1. triclinic BaFe(BO3)2 (space group P-1): r2SCAN+U largest sphere-integrated spin magnetic moment 3.57 μ_B
2. Y4AuTeS2 (space group P2/m): DFT-r2SCAN intensity reflection coefficient at 450 nm 29 %, intensity reflection coefficient at 550 nm 39 %, intensity reflection coefficient at 633 nm 50 %, intensity reflection coefficient at 650 nm 53 %
3. trigonal BiGeSbO6 (space group P312): DFT-r2SCAN principal EFG component V_zz at the Bi site -10.3 ×10²¹ V/m², Bi-site field-gradient asymmetry parameter 0.00, modulus of the bismuth nuclear quadrupole coupling e²Qq/h 106 MHz, highest-frequency Bi NQR line 17.6 MHz, principal EFG component V_zz at the Ge site 1.46 ×10²¹ V/m², Ge-site field-gradient asymmetry parameter 0.00
4. monoclinic Na3Bi2SbS6 (space group C2/m): DFT-r2SCAN heat of formation -0.83 eV atom⁻¹